## trigonal TaSi5CGe5 [P3m1, trigonal]
DFT-HSE06 results
density of electronic states g(E) within roughly 0.4 eV on either side of the Fermi level: 0.293 states/eV per atom

## Rb3CrO4 [I-42m]
DFT-PBEsol results
V/N: 20.4 A^3/atom